Computed values

Within r2SCAN and r2SCAN+rVV10, Au<sub>2</sub>SnS<sub>3</sub> (Cmc2<sub>1</sub>, no. 36) is found to have a static ε<sub>r</sub> of 8.4.
Within r2SCAN+rVV10, InSbS (Cm, no. 8) is found to have a highest phonon frequency ω<sub>max</sub> of 325 cm-1, a highest LO phonon frequency at Γ of 322 cm-1, an average phonon frequency of 150 cm-1, a Debye temperature from the first moment of the phonon density of states of 288 K, a width of the widest forbidden frequency range between phonon bands of 26 cm-1 and a vibrational zero-point energy of 27.9 meV/atom.
ZrAs<sub>2</sub> (Pnma, no. 62) was studied in DFT-r2SCAN, where its bulk resistivity at room temperature equals 53.0 μΩ cm.
CuTi2O2(PO4)2 (P21/c) (at 300 K) was studied in DFT-r2SCAN, where its cubic-to-harmonic force ratio in percent at classical thermal displacements equals 13, its four-phonon share of heat-carrying phonon scattering in per cent equals 21 and its tunnelling contribution as a percentage of thermal conductivity equals 18.
Within DFT-r2SCAN, Cu2InAlS4 (I-4) (at 300 K) is found to have a cubic-to-harmonic force ratio in percent at classical thermal displacements of 21, a four-phonon share of heat-carrying phonon scattering in per cent of 16 and a tunnelling contribution as a percentage of thermal conductivity of 2.
CuAuIn<sub>2</sub>Te<sub>4</sub> (I-42m, no. 121) was studied in r2SCAN+rVV10, where its Cu-projected mean phonon frequency equals 126 cm-1, its Au-projected mean phonon frequency equals 52 cm-1, its In-projected mean phonon frequency equals 113 cm-1 and its Te-projected mean phonon frequency equals 115 cm-1.
Within r2SCAN+rVV10, defect chalcopyrite CdAl<sub>2</sub>Te<sub>4</sub> is found to have a formation enthalpy of -0.55 eV/atom.
Within r2SCAN+rVV10, Ga2Te5 (Cmc21) (at 300 K) is found to have a median group velocity v<sub>g</sub> of the heat carriers in the direction of maximum thermal conductivity of 1.2 km s⁻¹ and a median τ<sub>ph</sub> (heat carriers, highest-κ direction) of 16 ps.